Formula; Space group; Functional; Remark; Mixing enthalpy with respect to P4/nmm MgGaN and P4/nmm MgGaP [meV atom⁻¹]
Ga4Mg4NP3; I4mm; r2SCAN meta-GGA; doubtful: the cell and its end members may not have kept one structure; 72.25